First-principles data

AgC2ZnZr (I-4m2, no. 119), pressurized to 6 GPa by GGA-PBEsol → mean atomic volume 17.5 Å3/atom
BiO2SbTe2 (Cmmm, no. 65), pressurized to 4.5 GPa by r2SCAN meta-GGA → mean atomic volume 22.5 Å3/atom
C2NbTa (P4/mmm, no. 123), (110)-plane biaxial strain: -1% by GGA-PBEsol → out-of-plane strain normal to (110) 0.354 %
GeO6PbZr (P2, no. 3) by GGA-PBE (remark: doubtful) → electron effective mass m* 1.66 m₀